First-principles data

With PBEsol on r2SCAN geometries, we obtain for lanthanum interstitial in amorphous ZrSiO$_4$ (charge +2, Fermi level at mid-gap, mean over cells' lowest sites) (remark: not checked against measurements; a learned potential made the glass; charge or spin leaves the guest in some cells) a heat of solution relative to bulk La of -4.35 eV and a formation energy with μ_La set to the energy of an isolated La atom of -9.09 eV.
Calculations on the reaction W(CH3)(CH)* → W(CH)* + CH3* on W(110) with rev-vdW-DF2 (remark: this method puts whole depositions too far uphill) yield a reaction energy E$_{rxn}$, non-interacting separate adsorbates of 0.14 eV.
With rev-vdW-DF2//r2SCAN+rVV10, we obtain for the ligand transfer O* + CF4 → O-CF3* + F*, which hands F to a top Al atom (originally bonded to 3 O) on clean amorphous Al$_2$O$_3$ surface (1.11 nm² cell) (remark: not checked against measurements; one patch of a glass that a learned potential made) a forward activation barrier starting from the adsorbed reactant of 1.33 eV, a TS energy relative to separated reactants of 1.12 eV, an E$_a$,rev of 3.37 eV and an effective activation energy E$_a$,eff (largest uphill climb from any state to a later one) of 1.33 eV.
Calculations on an O atom (bonded to 3 Hf at 2.05 to 2.28 Å; 4.0 Å from the defect's centre; 2.8 Å into the amorphous HfO2 from the interface) at an O vacancy with added 2 H (charge 0; at the interface) in a stack of HfO$_2$/Si(001) interface with HSE06 (remark: one small model of the interface) yield an O IAO charge (ground state) of -0.80 e.
With r2SCAN, we obtain for Pt on Si's site in NbSi2 (P6222) (remark: not checked against measurements) a solution energy of Pt relative to bulk Pt and bulk Si of 0.84 eV.
Calculations on an In atom (bonded to 5 O; 2.73 Å from the defect) at interstitial H (charge +1; as a hydroxyl; nearest metals Zn at 2.4 Å, Zn at 2.5 Å, Zn at 2.5 Å, Zn at 2.6 Å and In at 2.7 Å) in amorphous In-Zn-O with In:Zn = 1:5 with LAK on r2SCAN geometries (remark: such values missed their lab check, which had only other elements; a learned potential made the glass) yield a C_Q(¹¹⁵In) of 113 MHz.
With HSE06, we obtain for interstitial Al in HfO2 (Pca21) (with the pure elements as reservoirs) (remark: a lower state may be missing; not checked against measurements) a ΔE$_f$(q = -3) with the Fermi energy at the VBM of 21.69 eV.
With LDA, we obtain for barium-doped HfO$_2$ in the polar Pca2_1 phase, Ba on 6.25% of cation sites with compensating V_O on 3.12% of O sites ((001) film at -2% biaxial strain, one quasi-random Hf30Ba2O62 cell, uniform polarization reversal with oxygen crossing the cation planes, through Pbcm) (remark: not checked against measurements) a switching barrier E$_b$ of 129.2 meV per formula unit, a ΔE between final and initial polarization states, E$_{final}$ − E$_{initial}$, with dopants kept on their original sites of 0.0 meV per formula unit and a spontaneous polarization P$_s$ (half the switched charge along c) of 59.8 μC cm⁻².
With r2SCAN+rVV10//rev-vdW-DF2, we obtain for the surface reaction SiH$_3$CH$_3$(ads) → SiH$_2$CH$_3$(ads) + H(ads) on Co/Si-terminated CoSi(100) initially covered with CO at 3.4 per nm² (1.17 nm² cell) (remark: the same calculation in rev-vdW-DF2 missed its lab check on clean surfaces' barriers; the slab's lower magnetic state isn't used; the clean surface's value is doubtful) a transition-state destabilisation relative to the clean surface, both energies referenced to the gas (positive = less stable) of -0.19 eV.
Calculations on an O atom (bonded to 3 In and 2 Zn; 3.95 Å from the defect) at interstitial H (charge +1; as a hydroxyl; nearest metals In at 2.6 Å, Zn at 2.6 Å, In at 2.6 Å, In at 2.7 Å and In at 3.2 Å) in amorphous In-Zn-O with In:Zn = 1:1 with r2SCAN (remark: not checked against measurements; a learned potential made the glass; without the cell's charged background, about 0.2 eV higher per unit of positive charge; with the core hole its sign may differ) yield an initial-state contribution to the O 1s binding energy shift from the average over O atoms in the defect-free film of -0.10 eV and an initial-state O 1s core-level shift (CLS) from the same atom's binding energy in the pristine structure of 0.04 eV.
With optB88-vdW//rev-vdW-DF2, we obtain for the reaction Rh(EtCp)(cod)* → Rh(cyclo[CH2CH2CHCHCH2CHCHCH])(EtCp)* + H* on Rh(211) precovered with 7.3 CO per nm² (1.78 nm² cell, cod: 1,5-cyclooctadiene) (remark: the same calculation in rev-vdW-DF2 missed its lab check on clean surfaces' barriers; the saddle has no imaginary mode on a rigid slab) a reaction barrier measured from the adsorbed reactant of 1.16 eV, a transition-state energy referenced to the vapour-phase reactant of -0.94 eV and a transition-state destabilisation relative to the clean surface, both energies referenced to the gas (positive = less stable) of 1.68 eV.
With DD-r2SCAN, we obtain for substitutional Os in germanium-I (in its lowest form at each charge) (remark: one charge would lose its carrier to a band) an acceptor ionization energy (0/-1) of 0.75 eV, a pressure coefficient of the (0/-1) transition level relative to the valence band maximum of 14 meV/GPa and a pressure coefficient of the (0/-1) transition level relative to the conduction band, as depth below the CBM of 35 meV/GPa.